Simulation summary

harmonic transition-state theory on r2SCAN+rVV10//rev-vdW-DF2 predicts that the surface reaction Al(CH$_{3}$)$_{2}$Br_ads → Al(CH$_{3}$)$_{2}$_ads + Br_ads on single-crystal Mo(321) (remark: the same calculation in rev-vdW-DF2 missed its lab check on barriers; the barrier may be too low, as DFT didn't follow the whole path) has a log₁₀ of the forward rate constant k$_{f}$ (s⁻¹) at 200 °C of 10.7, a log₁₀ of the forward rate constant k$_{f}$ (s⁻¹) at 300 °C of 11.0, a log₁₀ of the forward rate constant k$_{f}$ (s⁻¹) at 400 °C of 11.3, a lg(k$_{rev}$/s⁻¹) at 300 °C, site-normalised, unit coverages of 3.9 and a reactive sticking coefficient at 300 °C (log10) of 0.0.
r2SCAN+rVV10 gives the reaction MoCl5 → MoCl4* + Cl* at a full inhibitor layer of 2,2,6,6-tetramethyl-3,5-heptanedione (enol) (bound by Hthd → C11H19O2* + ½ H2; 1.3 per nm²), less one molecule per cell, on W(110) (clean surface) (lateral cell area: 1.48 nm²) (remark: an unconfirmed saddle) a reacting Mo-Cl distance at the transition state of 2.80 angstrom, a reacting Mo-W distance at the transition state of 2.95 angstrom and a reacting Cl-W distance at the transition state of 3.44 angstrom.
PBEsol predicts that a single Ru adatom on Ta(110) with Al in a quarter of its top layer (remark: the same calculation in r2SCAN+rVV10 missed its lab check on metal adatoms; the added element's arrangement is assumed) has an adatom adsorption energy, E$_{ads}$ = E(slab+atom) − E(slab) − E(atom) of -7.593 eV.
r2SCAN+rVV10 predicts that the reaction O-H* + HfCp2Cl2 → O-Hf(C5H5)Cl2* + CpH (HfCp2Cl2 = dichlorobis(cyclopentadienyl)hafnium) at a full inhibitor layer of (dimethylamino)trimethylsilane (bound by SiMe3(NMe2) + H* → SiC3H9* + C2H7N; 2.5 per nm²) on a-HfO$_{2}$ with a surface OH coverage of 6.7 per nm² (lateral cell area: 1.19 nm²) (remark: not checked against measurements; one patch of a glass that a learned potential made; other bonds change too) has a reaction energy from the separated reactants to the adsorbed products of 1.22 eV and a reaction energy to the fully separated products, referenced to the separated reactants of 1.01 eV.
r2SCAN with HSE06 band edges predicts that the H$_{\mathrm{i}}$ defect in B-Ta$_{2}$O$_{5}$ (remark: a lower state may be missing; not checked against measurements) has a maximum stable charge state, q$_{max}$ of 1 e and a lowest charge state that is stable of -1 e.
PBEsol on r2SCAN+rVV10 geometries predicts that perovskite-type BaZrO$_{3}$ in which calcium replaces 2 of the barium atoms in 8 formula units (Pmm2 structure, single quasi-random cell, no applied stress, pseudo-cubic axes a, b, c from shortest to longest) (remark: not checked against measurements) has an average Born effective charge of Zr along the a axis of 6.04 e, a mean zirconium dynamical effective charge along the b axis of 5.97 e, a Born effective charge along c averaged over all Zr ions of 6.03 e, an average Born effective charge of O along the a axis of -2.90 e, a mean oxygen dynamical effective charge along the b axis of -2.88 e and a Born effective charge along c averaged over all O ions of -2.92 e.
TASK predicts that V_O near the a-HfO$_{2}$/a-In$_{2}$O$_{3}$ interface (distance to interface 2 = 2.6 Å, in a-In$_{2}$O$_{3}$, In coordination number 4) (remark: one site in one model; shallow levels aren't counted; a lower structure may be missing) has a q for E$_{VBM}$ ≤ E$_{F}$ ≤ E$_{CBM}$ in a-In$_{2}$O$_{3}$ of 2 e.
HSE06//r2SCAN+rVV10 gives the removal of one surface atom as SiI4(g) on Si(111) with top-site H termination (one H per top Si atom) and 5.2 I per nm² substituted for H (lateral cell area of 1.15 nm²) (remark: not checked against measurements; an upper bound) an energy cost of removal at the easiest site found, with any ligands abstracted from the surface of 6.34 eV.
HSE06 on r2SCAN geometries gives an O atom (bonded to 2 In and 2 Zn; 2.63 Å from the defect) at an O vacancy holding one H (charge -1; as H on metal; the missing O was bonded to 3 In and 1 Zn; nearest metals Zn at 1.6 Å, In at 1.9 Å, In at 2.4 Å, In at 2.4 Å and Ga at 3.5 Å) in am-InGaZnO$_{4}$ (remark: such values missed their lab check; a learned potential made the glass; metals trap two of the electrons, and in HSE06 such forms are almost never as stable as charge +1) a ¹⁷O quadrupole coupling C_Q (eQV_zz/h) of -2.92 MHz.
BEEF-vdW on rescaled rev-vdW-DF2 geometries predicts that Si-terminated TaSi$_{2}$(10-12) with one Si atom in the surface plane replaced by Ru (ruthenium relaxes away from the ideal site) (remark: the same calculation in rev-vdW-DF2 missed its lab check on pure metals) has a substitution energy of Ru for Si relative to bulk Ru and bulk Si of 1.69 eV and an E$_{seg}$ (vs. equivalent site 4.2 Å deep, negative when this site is preferred) of 0.06 eV.
r2SCAN+rVV10 gives the etch step COF2(g) → COF (on 1 Ga and 1 N) + F (on 1 Ga) (COF2 breaking its C-F bond) on bare GaN(10-10) (0.99 nm² cell) (remark: the saddle covers only a later part of the step) a calculated thin-slab energy gap at the reaction saddle point, taking surface states into account of 1.83 eV.
HSE06 (relaxed in HSE06) predicts that amorphous indium zinc oxide (In:Zn = 1:5 in atomic ratio) with interstitial oxygen (at a site where it rests at charge 0 as a peroxide ion, with O bonded to In at 2.19 Å, Zn at 2.32 Å, and O bonded to Zn at 1.99 Å, Zn at 2.02 Å, In at 2.34 Å) (remark: a learned potential made the glass; not checked against measurements, and a related check on crystals missed; one site in one model; includes a lasting rearrangement of the glass) has an E$_{CBM}$ - E(0/−) of 0.99 eV, an E(0/2−) - E$_{VBM}$ of 1.03 eV and an E(0/−) - E$_{VBM}$ of 1.08 eV.
r2SCAN on r2SCAN+rVV10 geometries gives an O atom (bonded to H and C; accepting an H bond from O, donating an H bond to O) of intact adsorbed acetylacetone (enol) on amorphous Al$_{2}$O$_{3}$ surface at a coverage of 7.2 OH per nm² (0.90 nm⁻² coverage) (remark: one small patch, and a learned potential made the glass; the surface is metastable, as it has a lower form) a ground-state q$_{Bader}$(O) of -1.23 e, a Q$_{Bader}$ of O (final state, incl. core-hole charge) of -0.74 e and a change in adsorbate Bader electron population from the ground state to the core-hole state (overestimates electron transfer) of 0.11.
r2SCAN predicts that the (F$_{\mathrm{i}}$–H$_{\mathrm{i}}$) defect complex in monoclinic ZrO$_{2}$ (charge 0, C1 symmetry, atom: the defect's F, with 3 Zr and 6 O as neighbours) (remark: the structure may be metastable in r2SCAN) has an on-site force constant along the stiffest axis (all other atoms fixed) of 15.1 eV/Å², an intermediate principal value of the onsite force-constant tensor Φ$_{ii}$ (all other atoms clamped) of 9.90 eV/Å² and an on-site IFC (softest axis, other atoms fixed) of 3.54 eV/Å².
r2SCAN gives an O vacancy with added H near the interface of amorphous Al2O3 on amorphous In3GaZn2O8 (0.4 Å into the amorphous Al2O3 from interface 1) (remark: one site in one model; a lower structure may be missing; the passivant doesn't stay bonded at the defect; includes a wider rearrangement of the stack; its depth differs with its charge; not checked against measurements) a passivation reaction energy referenced to H$_{2}$ molecules, with the Fermi level at mid-gap of amorphous In$_{3}$GaZn$_{2}$O$_{8}$ (negative = exothermic) of -1.26 eV.
r2SCAN predicts that cubic NiAl in Pm-3m, #221 (compressive loading in the [111] direction, uniaxial stress state) has a lateral strain ε$_{lat}$ normal to the plane containing the load axis and [1-10] at 0.8% longitudinal compressive strain of 0.2 %, a lateral strain ε$_{lat}$ normal to the plane containing the load axis and [1-10] at 2% longitudinal compressive strain of 0.4 %, a lateral strain ε$_{lat}$ normal to the plane containing the load axis and [1-10] at 4% longitudinal compressive strain of 0.8 %, a lateral strain ε$_{lat}$ normal to the plane containing the load axis and [1-10] at 6% longitudinal compressive strain of 1.2 %, a lateral strain ε$_{lat}$ normal to the plane containing the load axis and [1-10] at 8% longitudinal compressive strain of 1.6 % and a lateral strain ε$_{lat}$ normal to the plane containing the load axis and [1-10] at 10% longitudinal compressive strain of 2.0 %.
r2SCAN+rVV10 predicts that a surface N atom (bonded to 2 H and Al, and to Al of the adsorbate; donating 2 H bonds to N; level with the adsorbate-free surface's top heavy atom) beside the adsorbed product of the step N-AlMe(OiPr)* + NH3 → N-Al(NH2)(OiPr)* + CH4 (earlier: AlMe2(OiPr) monomer binds at N-H and loses Me as CH4) on NH$_{2}$/H-terminated AlN(10-10) (one NH$_{2}$ on each top-layer Al, one H on each top-layer N) (1.08 nm⁻² coverage) (remark: the product may have lower forms) has a N-H bond distance of 1.02 angstrom, a N-Al bond distance of 1.89 angstrom, a d(N–Al_ads) of 1.93 angstrom and a H···N length of the shortest donated hydrogen bond of 2.15 angstrom.
RPBE on r2SCAN+rVV10 geometries gives one K atom on free-standing monolayer 1T-SnS2 with one S vacancy in the upper face (remark: the same calculation in r2SCAN+rVV10 missed its lab check) an E$_{ads}$ at the most favorable site, referenced to the isolated atom, positive for binding of 2.54 eV, an E$_{TS}$ − E$_{free}$ atom for penetration through the sheet of -0.14 eV, an energy of the lowest-energy site referenced to the adatom on the pristine sheet of -0.29 eV and an energy of the penetration transition state referenced to the adatom on the pristine sheet of 2.12 eV.
ωB97M(2)//PBE0-D3(BJ) gives the gas-phase reaction Te(OtBu)2 → Te(OtBu) + OtBu (remark: not checked against measurements) a bond dissociation enthalpy at 298 K of 251.1 kJ mol⁻¹.
r2SCAN gives a Ga atom (bonded to 4 O; 3.58 Å from the defect) at interstitial H (charge -1; as H on metal; nearest metals In at 1.8 Å, In at 2.0 Å, Zn at 3.0 Å, Zn at 3.0 Å and Zn at 3.2 Å) in amorphous In-Ga-Zn-O (In:Ga:Zn = 1:1:4) (remark: not checked against measurements; a learned potential made the glass; usually not the lowest form at this charge; includes a lasting rearrangement of the glass; without the cell's charged background, about 0.2 eV higher per unit of positive charge; with the core hole its sign may differ) an initial-state Ga 1s binding energy relative to the average for gallium in the defect-free film of -0.35 eV and a Ga 1s binding energy shift without final-state effects, relative to the same atom in the absence of the defect of -0.03 eV.
RPBE//rev-vdW-DF2 predicts that cyclo-C(O)CCHCH$_{2}$CCHCHCH$_{2}$ adsorbed on Rh(211) (remark: the same calculation in rev-vdW-DF2 missed its lab check) has a ΔE$_{form}$ with H$_{2}$O, CH$_{4}$ and H$_{2}$ gases as the energy reference of 11.38 eV.
HSE06-D3//r2SCAN+rVV10 predicts that OH adsorbed on hydroxylated hexagonal La2O3(0001), with 10.0 OH per nm² (coverage 0.83 per nm², intact) (remark: not checked against measurements; one of several forms of this termination; the surface is metastable, as it has a lower form) has an adsorption energy (negative if bound) of -1.70 eV.
rev-vdW-DF2 gives cleavage of adsorbed cyclo[CH(SiCl$_{2}$)CHCHCHCH] into adsorbed cyclopentadienyl and adsorbed SiCl$_{2}$ on the mixed Co/Si-terminated CoSi(100) surface (remark: not checked against measurements) a reaction energy with each species adsorbed separately of 0.27 eV.
RPBE//r2SCAN+rVV10 predicts that the reaction O-WF5* + NH3 → O-WF4(NH2)* + HF (co-reactant's ligand exchange; following O-H* + WF6 → O-WF5* + HF; the grafted W is bonded to one O of the surface) on hydroxylated (101) surface of α-cristobalite SiO$_{2}$, 4.9 OH nm⁻², all single silanols (1.63 nm² slab cell) (remark: not checked against measurements; other bonds change too) has a reaction energy with both reactants and products at infinite separation of 0.65 eV.